1. hexagonal LaTlO₃ in P6₃cm: r2SCAN meta-GGA high-frequency dielectric constant 4.90, lowest zone-centre optical mode frequency 52 cm⁻¹, highest Γ-point phonon frequency including LO–TO splitting 581 cm⁻¹
2. SiSeS in I212121: r2SCAN meta-GGA cell volume per atom 24.4 Å3/atom
3. CsSbTe in P21/m, (111) surface: DFT (PBEsol) surface energy 0.16 J/m²
4. trigonal W₈Hg₃Se₁₆ in P3̄m1: r2SCAN+rVV10 mass per unit volume 9.04 g/cm³, energy above the convex hull of competing phases 33 meV atom⁻¹, E_coh per atom 4.68 eV atom⁻¹
5. triclinic ReTa₄Cs₅OF₂₈ in P1: r2SCAN+rVV10 shear modulus 7 GPa, elastic modulus (E) 18 GPa
6. cubic Be₄B₆O₁₂S in I4̄3m: r2SCAN meta-GGA shear modulus 143 GPa, elastic modulus (E) 348 GPa
7. Ag6ZnSi in P-6m2: r2SCAN meta-GGA cell volume per atom 16.5 Å3/atom
8. cubic Ni₇O₈ in Fm3̄m: r2SCAN meta-GGA total magnetic moment per atom 0.00 μB/atom
9. pyrochlore bismuth stannate: HSE06 hybrid DFT computed direct gap E_g^dir 4.22 eV, computed band gap including spin-orbit coupling 3.37 eV, mass per unit volume 8.56 g/cm³, energy above the convex hull of competing phases 30 meV atom⁻¹ [experimental value: Bi2Sn2O7 (phase not stated): optical gap = 2.79 eV (powder, direct-transition Tauc plot, UV-vis diffuse reflectance)]
10. hexagonal CuSc₂Si₃ in P6̄m2, spin-orbit: if heavy: r2SCAN meta-GGA logarithmic moment ω_log of the Eliashberg spectral function at the r2SCAN level, after any spin-orbit correction 22.7 meV, clean-limit London penetration depth (r2SCAN, with any spin-orbit correction) 49 nm, ξ_clean (r²SCAN, incl. spin-orbit coupling correction, if any) 1688 nm, λ × mean-squared phonon energy from r2SCAN (SOC correction included, if any) 326 meV²
11. tetragonal MnW₂ in I4/mmm: r2SCAN meta-GGA shear modulus 80 GPa, elastic modulus (E) 211 GPa
12. tetragonal Al₂IrRe₂ in I4/mmm: DFT (PBEsol) E_form -0.52 eV atom⁻¹